Computed values

Within r2SCAN, monoclinic Pa$_{2}$Mn$_{3}$O$_{8}$ in C2/m is found to have an antiferromagnetic-to-paramagnetic transition temperature of 46 K, a MFA critical temperature T$_{c}$ of 165 K, a paramagnetic Curie temperature θ$_{p}$ of -184 K, an energy width of the spin-wave spectrum of 16 meV and a maximum magnon velocity of 4.9 km s⁻¹.
Within r2SCAN, tetragonal Ir$_{3}$RuCr$_{4}$ in I4/mmm is found to have an antiferromagnetic-to-paramagnetic transition temperature of 696 K and a MFA critical temperature T$_{c}$ of 1040 K.
tetragonal Mn$_{2}$Sr$_{3}$O$_{7}$ in I4/mmm was studied in r2SCAN, where its antiferromagnetic-to-paramagnetic transition temperature equals 102 K, its MFA critical temperature T$_{c}$ equals 225 K, its paramagnetic Curie temperature θ$_{p}$ equals -321 K, its energy width of the spin-wave spectrum equals 38 meV and its maximum magnon velocity equals 14 km s⁻¹. Experimentally, Mn2Sr3O7 (I4/mmm) has a Néel temperature of 160 K (n=2 Ruddlesden-Popper, neutron powder diffraction).
Within r2SCAN, tetragonal MnCrCaC$_{2}$ in I-4m2 is found to have an antiferromagnetic-to-paramagnetic transition temperature of 507 K.